crystal, symmetry, case, theory, remark, formation energy from the elements [eV/atom]
TiSiC2, P3m1, -, DFT-LDA, doubtful: it includes the strain energy of another functional's geometry, -0.10
Fe3GaB, Pm-3m, spins ferromagnetic, SCAN, doubtful: it includes the strain energy of another functional's geometry, 0.05